Computed values

TiGe2O6 in C2, monoclinic was studied in r2SCAN, where its heat of formation equals -2.23 eV atom⁻¹.